Computed values

crystal & system & functional & remark & result \\
\hline
NH$_{2}$/NH-terminated a-Si$_{3}$N$_{4}$ (4.3 NH$_{2}$ nm⁻², 4.3 NH nm⁻²) & etch step (*N)2(*NH)SiF + HF(g) + NH3(g) → (*N)2SiF2 + *NH2 + NH3(g) (HF breaking the Si-N back bond (to *NH), with NH3 as the proton's relay), at the Si that starts bonded to F at 1.61, N at 1.70, N at 1.78 and N at 1.82 Å, whose 1.70 Å bond breaks, 1.16 nm² cell & RPBE//r2SCAN+rVV10 & r2SCAN+rVV10 missed its lab check on barriers; a barrierless path may exist; a higher saddle may lie on the way; its edge-sharing tetrahedra may be unusually reactive; one patch of a glass that a learned potential made; one site of one small amorphous model; other bonds change too; the saddle covers only a later part of the step; the saddle may be that of another motion; the surface is metastable, as it has a lower form & E$_{a}$ from the start of the path 4.34 eV; E(TS) − E(separated reactants) 1.81 eV; largest forward energy span between any two states of the reaction profile, including desorption 4.34 eV \\
a-SiO$_{2}$ (4.1 OH/nm²) & reaction O-H* + O-B(NMe2)2* → (O)2B(NMe2)* + HNMe2 (later ligand exchange; following O-H* + B(NMe2)3 → O-B(NMe2)2* + HNMe2; the grafted B is bonded to one O of the surface), 1.45 nm² cell & RPBE//r2SCAN+rVV10 & r2SCAN+rVV10 missed its lab check on barriers; one patch of a glass that a learned potential made & activation energy E$_{a}$ 0.73 eV; backward activation energy from the adsorbed product complex 0.83 eV \\